DFT results

We ran ωB97M-V without VV10//ωB97X-D3(BJ) on gaseous Ni(CO)3(OH2) (name: aquatricarbonylnickel) (remark: not checked against measurements) and found that its mean static electronic polarizability is 12.2 Å³.
When a C atom (bonded to 3 H and C; the higher in binding energy of 2 such; one of 2 alike) of gaseous N,N'-diisopropylformamidine (HiPr-fmd) (isolated-molecule calculation) is calculated with HSE06 ΔSCF on r2SCAN+rVV10 geometries, the core-level C 1s binding energy (from the vacuum level, calibrated to one measured line) is 290.23 eV and the core-level C 1s binding-energy shift (relative to C bonded to 4 H in gaseous CH4) is -0.61 eV.
We ran r²SCAN on a Zn atom (neighbours O at 1.88, 1.92, 2.06 and 2.08 Å; nearest metal Zn at 3.03 Å; 2.51 Å from the defect) at interstitial H (charge +1; as a hydroxyl; nearest metals Zn at 2.5 Å, Ga at 2.5 Å, In at 2.6 Å, In at 3.4 Å and In at 3.4 Å) in InGaZnO$_{4}$ with an amorphous structure (remark: not checked against measurements; a learned potential made the glass; without the cell's charged background, about 0.2 eV higher per unit of positive charge; with the core hole its sign may differ) and found that its initial-state Zn 1s binding-energy shift (relative to its element's mean in the defect-free film) is 0.04 eV and its initial-state Zn 1s binding-energy shift (relative to the same atom without the defect) is 0.52 eV.
We ran DD-PBE0 on amorphous indium gallium oxide (2:1 In:Ga) with one O replaced by N (at an O site originally bonded to Ga at 1.85 Å, In at 2.17 Å, In at 2.18 Å, Ga at 2.23 Å, Fermi level at the conduction band minimum, against ½N2 and ½O2) (remark: a learned potential made the glass; not checked against measurements, and a related check on crystals missed; a single hole may be bound too weakly; one site in one model) and found that its formation energy (charge 0) is 4.72 eV.
We ran ωB97M-V//ωB97X-D3(BJ) on gas-phase bond cleavage in SiH$_{3}$Cl⁻ yielding SiH$_{2}$Cl + H⁻ (remark: not checked against measurements; the ion is at best metastable) and found that its dissociation energy at 0 K is 2.80 eV.
We ran r2SCAN+rVV10 on the reaction SiMe3(NMe2) → SiMe3* + NMe2* (dissociative adsorption) on clean (110) surface of InAs (surface cell area 1.57 nm²) and found that its Si-As distance at the transition state (a bond that the reaction forms) is 2.62 Å, its N-In distance at the transition state (a bond that the reaction forms) is 2.26 Å, its Si-N distance at the transition state (a bond that the reaction breaks) is 2.17 Å and its lower bound on the transition state's imaginary frequency is 76 cm-1.
When a rearranged form of hydroxylated hexagonal La2O3(0001), with OH, after replacing 0.8 OH per nm² by Cl (1.20 nm² cell) is calculated with r2SCAN+rVV10 (remark: from a provisional projection), the mean Cl-La ICOHP (added Cl bonded to 3 La) is -1.71 eV and the mean Cl-La bond order ICOBI (added Cl bonded to 3 La) is 0.27.
We ran r2SCAN+rVV10 on the reaction P(SiH3)3(g) + Cl* → P(SiH3)2* + SiH3Cl(g) (exchange with a surface group; the two bonds swap partners) at a surface Ge atom on Cl-passivated Ge(110) (surface cell area 1.36 nm²) (remark: not checked against measurements; includes a rearrangement after desorption; includes the strain of a crowded layer) and found that its desorption energy of the gaseous product is -1.87 eV.
When the reaction Ir(EtCp)(cod)* → Ir(cyclo[C(CHCH3)CHCHCHCH])(cod)* + H* on Si-terminated IrSi(011) (axes b < a < c) (cod: 1,5-cyclooctadiene) is calculated with harmonic transition-state theory on RPBE//rev-vdW-DF2 (remark: the barrier may be too low, as DFT didn't follow the whole path; the barrier may be far too high, as the path may not begin at the reactant's lowest pose; the reactant is unbound in this method, so this means little), the log10 of the forward rate constant in s⁻¹ (200 °C) is 10.7, the log10 of the forward rate constant in s⁻¹ (300 °C) is 11.1 and the log10 of the forward rate constant in s⁻¹ (400 °C) is 11.3.
When wurtzite Al$_{0.67}$Sc$_{0.33}$N with carbon and oxygen impurities occupying 2.08% and 2.08% of the anion sublattice, respectively (stress-free, Al$_{32}$Sc$_{16}$CN$_{46}$O SQS supercell, one configuration) is calculated with r2SCAN+rVV10 (remark: this method missed its lab check), the optical permittivity perpendicular to c is 5.00 and the optical permittivity along c is 5.30.
We ran HSE06 ΔSCF on r2SCAN+rVV10 geometries on an O atom (in C2H7OSi; bonded to H and Si, and to Al of the surface) of reacted SiMe3(OH) (split into C2H7OSi (on Al and O) and CH3 (on Al)) on bare α-Al2O3(0001) (coverage 0.73 per nm²) (remark: not checked against measurements; other products may be lower) and found that its core-level O 1s binding-energy shift (relative to O bonded to H and Si in gaseous SiMe3(OH)) is 1.09 eV.
We ran ωB97M-V//ωB97X-D3(BJ) on the gas-phase dissociation HfCl(NMe2)⁺ → Hf(NMe2)⁺ + Cl (remark: not checked against measurements) and found that its dissociation energy at 0 K is 4.49 eV.
When substitutional ruthenium on the hafnium site in monoclinic hafnium dioxide [P2$_{1}$/c] (each chemical potential set to the energy per atom of the pure element) is calculated with r2SCAN with HSE06 band edges (remark: not checked against measurements), the formation energy with Fermi level in mid gap is 9.30 eV and the most stable charge with Fermi level in mid gap is -1 e.
We ran ωB97M-V//r2SCAN+rVV10 on the etch reaction InF3(s) + 2 PMe3(g) → InF3(PMe3)2(g) of InF$_{3}$ bulk [R-3c] (remark: only r2SCAN+rVV10 has a lab check's verdict) and found that its overall reaction energy per atom removed is 0.86 eV.
When solid Fe(C8H7F3NOS)2(OtBu) (C8H7F3NOS has SMILES Cc1nc(C=C([O-])C(F)(F)F)sc1C) (molecular crystal in the P$\bar{1}$ structure, primitive cell of 2 formula units) is calculated with rev-vdW-DF2, the density is 1.685 g/cm³.
When a surface Cu atom (bonded to 9 Cu, and to N of the adsorbate; 0.1 Å above the adsorbate-free surface's top heavy atom; one of 2 alike) beside intact adsorbed MeNHNH2 on bare Cu(111) (coverage 1.14 per nm²) is calculated with r2SCAN ΔSCF on r2SCAN+rVV10 geometries (remark: its lab check passed, but had no case like this), the core-level Cu 2p3/2 binding energy (from the Fermi level, calibrated to one measured line) is 932.55 eV, the core-level Cu 2p3/2 binding-energy shift (relative to the substrate's own line) is -0.26 eV, the initial-state part of the Cu 2p3/2 shift (relative to the substrate's own line) is -0.25 eV and the final-state (screening) part of the Cu 2p3/2 shift (relative to the substrate's own line) is -0.01 eV.
When substitutional mercury on the silicon site in β-trisilicon tetranitride [P6$_{3}$/m] (N↑ − N↓ equivalent to 1 μB at q = -1 and 0 μB at q = -2) is calculated with DD-r2SCAN + one-dimensional multiphonon theory with HSE06 coupling (remark: from an extrapolated curve; other routes probably dominate; such values missed their lab check badly, and real capture can be far faster), the direct multiphonon capture cross-section at 300 K (hole capture at charge -2) is 5e-20 cm².
When the gas-phase reaction WOBr2 → WBr2 + O is calculated with CCSD(T)//PBE0-D3(BJ) (remark: not checked against measurements; a ground state's spin is unsure), the reaction enthalpy at 298 K is 740.1 kJ/mol.
When substitutional phosphorus on the gallium site in zinc-blende gallium monoarsenide [F$\bar{4}$3m] (+2 charge state, 1 × 10²⁰ defects per cm³, excluding phonon scattering by free carriers) is calculated with r2SCAN + T-matrix and Boltzmann transport (remark: this method missed its lab check on dopants that give free carriers), the lattice thermal conductivity at 300 K (with only the defect's mass change) is 38.0 W/(m K).
We ran r²SCAN on an O atom (bonded to 2 In and 2 Zn; 3.10 Å from the defect) at an O vacancy (charge +2; the missing O was bonded to 3 In; nearest metals In at 2.1 Å, In at 2.3 Å, In at 2.9 Å, Zn at 2.9 Å and Zn at 3.1 Å) in amorphous In-Zn-O with In:Zn = 1:5 (remark: not checked against measurements; a learned potential made the glass; includes a lasting rearrangement of the glass; without the cell's charged background, about 0.2 eV higher per unit of positive charge; with the core hole its sign may differ) and found that its initial-state O 1s binding-energy shift (relative to its element's mean in the defect-free film) is -0.35 eV and its initial-state O 1s binding-energy shift (relative to the same atom without the defect) is 0.06 eV.
When gaseous GaMe2(OtBu)⁺ (doublet, cation of: (tert-butoxo)dimethylgallium) is calculated with ωB97X-D3(BJ), the zero-point energy is 5.360 eV.
When S on Mo's site in Mo [Im-3m] is calculated with r2SCAN + defect scattering theory, the residual resistivity in the dilute limit is 8.87 μΩ cm per at.%.
We ran r2SCAN+rVV10//rev-vdW-DF2 on Mo(NH3)Cl5 adsorbed on Mo/N-terminated β-Mo2N(001) (remark: the same calculation in rev-vdW-DF2 missed its lab check; may include the slab's own magnetism; some starts fell apart, so it may be short-lived) and found that its formation energy (against Mo(s), HCl(g), NH3(g) and H2(g)) is -7.85 eV.
When the gas-phase oxidative addition IrCp(CO) + H2 → IrH2Cp(CO) is calculated with PBE0-D3(BJ)//ωB97X-D3(BJ) (remark: the same calculation in ωB97M-V missed its lab check on transition metals' reaction enthalpies; strong spin-orbit coupling is left out), the reaction enthalpy at 298 K is -247.8 kJ/mol.